Heᵢ diffusion in cubic Mo₃Si (trimolybdenum silicide) in Pm3̄n (rate-limiting transition state for 3D diffusion, He with 3 Mo and 1 Si neighbors) was studied in DFT (r2SCAN), where its partial charge on helium from Bader analysis equals -0.17 e and its He Bader volume equals 3.5 Å^3.

an extra He atom in amorphous Ti37Al27C36 (in one cell, at the most stable site, with nearby atoms Ti 1.87, Al 2.41, Al 2.48 Å away) was studied in DFT (r2SCAN) (remark: a learned potential made the glass), where its AIM charge of He equals -0.12 e, its partial atomic volume Ω_He (rough estimate) equals 5.5 Å^3 and its greatest distance moved by a host atom (one of the aluminum atoms) equals 0.45 Å.

Within DFT (r2SCAN), a single He atom inserted into amorphous TaN (in one cell, at the most stable site, with nearby atoms N 2.16, N 2.30, N 2.33, N 2.41, Ta 2.49, Ta 2.65, Ta 2.97, Ta 3.01, Ta 3.06, Ta 3.09 Å away) (remark: a learned potential made the glass) is found to have an AIM charge of He of -0.05 e, a partial atomic volume Ω_He (rough estimate) of 2.0 Å^3 and a greatest distance moved by a host atom (one of the nitrogen atoms) of 0.14 Å.

an extra He atom in amorphous Ta2N (in one cell, at the most stable site, with nearby atoms N 2.24, Ta 2.25, N 2.42, N 2.45, N 2.50, Ta 2.81 Å away) was studied in DFT (r2SCAN) (remark: a learned potential made the glass), where its AIM charge of He equals -0.07 e, its partial atomic volume Ω_He (rough estimate) equals 5.9 Å^3 and its greatest distance moved by a host atom (one of the nitrogen atoms) equals 1.03 Å.